[B2GP-PLYP-D3(BJ)//ωB97X-D3(BJ)] gas-phase ion-pair formation e⁻ + Sn(allyl)Cl3 → SnCl3⁻ + allyl⁺ + e⁻ (remark: not checked against measurements): 0 K thermochemical limit for the reaction = 6.12 eV
[ωB97M-V//ωB97X-D3(BJ)] gas-phase dissociative electron attachment e⁻ + Mg(NEtMe)(OH) → Mg(OH) + NEtMe⁻ (remark: not checked against measurements): 0 K thermochemical limit for the reaction = 2.39 eV
[CCSD(T)//ωB97X-D3(BJ)] the gas-phase ion-pair formation e⁻ + SnCl2Br → SnCl2⁺ + Br⁻ + e⁻ (remark: not checked against measurements): 0 K thermochemical limit for the reaction = 8.00 eV
[r2SCAN-D4//ωB97X-D3(BJ)] gas-phase electron–Cl₂O collision process yielding the ClO⁺ fragment ion, a neutral Cl atom and 2 free electrons (remark: not checked against measurements): 0 K thermochemical limit for the reaction = 12.00 eV
[CCSD(T)//ωB97X-D3(BJ)] NH₂⁻ + SbH₂ fragmentation channel in DEA to gaseous SbH₂(NH₂) (remark: not checked against measurements): 0 K thermochemical limit for the reaction = 1.82 eV
[CCSD(T)//ωB97X-D3(BJ)] the gas-phase dissociative ionization e⁻ + SFCl → SF + Cl⁺ + 2 e⁻ (remark: not checked against measurements): 0 K thermochemical limit for the reaction = 15.64 eV
[ωB97M-V//ωB97X-D3(BJ)] gas-phase dissociative electron attachment e⁻ + AlMe(OSiH3) → Al(OSiH3) + CH3⁻ (remark: not checked against measurements): 0 K thermochemical limit for the reaction = 1.19 eV
[r2SCAN-D4//ωB97X-D3(BJ)] electron-attachment-induced cleavage of vapor-phase SnCl₂Br₂ into neutral SnCl₂Br and the atomic bromine anion (remark: not checked against measurements): 0 K thermochemical limit for the reaction = -0.39 eV
[PBE0-D3(BJ)//ωB97X-D3(BJ)] the gas-phase dissociative electron attachment e⁻ + MoF(NH2) → Mo(NH2) + F⁻ (remark: not checked against measurements; a structure keeps a stray imaginary mode): 0 K thermochemical limit for the reaction = 2.24 eV
[B2GP-PLYP-D3(BJ)//ωB97X-D3(BJ)] gas-phase dissociative ionization e⁻ + MoCp(OH)2 → MoCp(OH) + OH⁺ + 2 e⁻ (remark: not checked against measurements; a ground state's spin is unsure): 0 K thermochemical limit for the reaction = 16.56 eV
[CCSD(T)//ωB97X-D3(BJ)] gas-phase EI fragmentation pathway SiH₂(NH₂)₂ + e⁻ → [SiH₂(NH₂)]⁺ + NH₂ + 2e⁻ (remark: not checked against measurements): 0 K thermochemical limit for the reaction = 11.22 eV
[ωB97M-V//ωB97X-D3(BJ)] gas-phase dissociative electron attachment e⁻ + P(NMe2) → P⁻ + NMe2 (remark: not checked against measurements): 0 K thermochemical limit for the reaction = 2.22 eV
[r2SCAN-D4//ωB97X-D3(BJ)] gas-phase dissociative electron attachment e⁻ + RhCp(CO)2 → RhCp(CO)⁻ + CO (remark: not checked against measurements): 0 K thermochemical limit for the reaction = 0.97 eV
[B2GP-PLYP-D3(BJ)//ωB97X-D3(BJ)] dissociative electron ionisation of isolated Hf(SH)₂ (products: Hf(SH), SH⁺, 2 e⁻) (remark: not checked against measurements; spin-contaminated): 0 K thermochemical limit for the reaction = 14.46 eV
[CCSD(T)//ωB97X-D3(BJ)] gas-phase electron–CrO₂F₂ collision process yielding the CrOF₂⁺ fragment ion, a neutral O atom and 2 free electrons (remark: not checked against measurements; some of this molecule's thresholds have a large triples correction; spin-contaminated): 0 K thermochemical limit for the reaction = 15.68 eV
[PBE0-D3(BJ)//ωB97X-D3(BJ)] electron-attachment-induced cleavage of vapor-phase MoHF₄ into neutral MoHF₃ and the atomic fluorine anion (remark: not checked against measurements): 0 K thermochemical limit for the reaction = 0.52 eV
[B2GP-PLYP-D3(BJ)//ωB97X-D3(BJ)] gas-phase dissociative ionization e⁻ + SiH2(NEt2) → SiH(NEt2)⁺ + H + 2 e⁻ (remark: not checked against measurements): 0 K thermochemical limit for the reaction = 9.82 eV
[r2SCAN-D4//ωB97X-D3(BJ)] the gas-phase ion-pair formation e⁻ + GaMe2(iBu) → GaMe(iBu)⁺ + CH3⁻ + e⁻ (remark: not checked against measurements): 0 K thermochemical limit for the reaction = 8.81 eV
[ωB97M-V//ωB97X-D3(BJ)] the gas-phase ion-pair formation e⁻ + IrBr(CO)2 → Ir(CO)2⁺ + Br⁻ + e⁻ (remark: not checked against measurements; a ground state's spin is unsure): 0 K thermochemical limit for the reaction = 8.42 eV
[PBE0-D3(BJ)//ωB97X-D3(BJ)] dipolar dissociation (DD) channel e⁻ + SiFClI₂ → Cl⁻ + [SiFI₂]⁺ + e⁻ (gas phase) (remark: not checked against measurements): 0 K thermochemical limit for the reaction = 8.55 eV
[B2GP-PLYP-D3(BJ)//ωB97X-D3(BJ)] gas-phase dissociative ionization e⁻ + ScCl3(OMe2) → ScCl2(OMe2) + Cl⁺ + 2 e⁻ (remark: not checked against measurements): 0 K thermochemical limit for the reaction = 18.20 eV
[B2GP-PLYP-D3(BJ)//ωB97X-D3(BJ)] gas-phase ion-pair formation e⁻ + Sn(NEtMe)4 → Sn(NEtMe)3⁻ + NEtMe⁺ (rearranged) + e⁻ (remark: not checked against measurements): 0 K thermochemical limit for the reaction = 5.34 eV
[ωB97M-V//ωB97X-D3(BJ)] the gas-phase dissociative electron attachment e⁻ + SnCl(OH) → SnCl + OH⁻ (remark: not checked against measurements): 0 K thermochemical limit for the reaction = 2.27 eV
[CCSD(T)//ωB97X-D3(BJ)] gas-phase dissociative ionization e⁻ + NEtMe → CH3NCHCH3 + H⁺ + 2 e⁻, parent molecule: ethylmethylaminyl radical (remark: not checked against measurements): 0 K thermochemical limit for the reaction = 14.82 eV